Calculated properties

Compound  Symmetry  System  Method  Remark  Result
ordered ZrSe0.5Te1.5  Pm  sheet, 1 layer  LDA  -  N(E) within ~0.2 eV of EF 0.237 states/eV per atom
InSn3  I4/mmm  (100)-oriented surface, 7.0 Å film  r²SCAN  -  computed Eg 0.00 eV
Pb3S4Sr  Cmmm  P at the S position (next to 5 Pb and 1 Sr), 1 in 16  r²SCAN  -  lattice parameter a 8.443 Å; lattice parameter b 12.01 Å; length of lattice vector c 4.226 Å; ⟨d⟩ from the doped site to its 6 NNs 2.924 Å; ΔV/V (per-atom volumes) -0.646 %
Ta6Al7  -  (10-11) film, about 13 Å thick  PBEsol  -  N(E) within ~0.2 eV of EF 0.641 states/eV per atom
HfMgO6Y2  R3  neutral Hf self-interstitial, 40-atom cell, from the pure elements  r²SCAN  -  defect formation energy 6.42 eV
rock-salt tin arsenide  -  (110)-oriented surface, 16.2 Å film  r²SCAN  -  vacuum work function 4.67 eV
CdZn7S8  Pm  In substituting for Zn (site 4 of 7), 1 in 14  LDA  doubtful: it includes the strain energy of another functional's geometry  substitutional energy 1.71 eV
CaCu3Si2Ge2O12  C2/m  -  r2SCAN+rVV10  -  largest local spin magnetic moment μ_spin 0.688 μB; mixing enthalpy with respect to Im-3 CaCu3Ge4O12 and Im-3 CaCu3Si4O12 7.767 meV/atom
In3Pt2  P-3m1  -  r²SCAN  -  N(E) within ~0.4 eV of EF 0.224 states/eV per atom
LiGaSeS  I212121  -  WC  doubtful: it includes the strain energy of another functional's geometry  mixing enthalpy with respect to I-42d LiGaS2 and I-42d LiGaSe2 4.335 meV/atom
V5BGe3  P63/mcm  -  HSE12s  -  N(E) within ~0.4 eV of EF 0.472 states/eV per atom
Ag3Al3Cu2  P3m1  -  HSE06  -  N(E) within ~0.4 eV of EF 0.255 states/eV per atom
Cl2F2PdRb2  Pmm2  neutral Cl vacancy, 28-atom cell, from the pure elements  HSE06  doubtful: it includes the strain energy of another functional's geometry  defect formation energy 2.16 eV
ZnCoTe2O6  P21/c  -  rev-vdW-DF2  -  net spin moment 0.30 μ_B/atom
AgCu2Y3  P4/mmm  (110)-oriented surface, 7.4 Å film  r²SCAN  -  N(E) within ~0.2 eV of EF 0.832 states/eV per atom
SrAuBi  P-6m2  (11-20) surface, 7.2 Å film  PBEsol  -  computed Eg 0.00 eV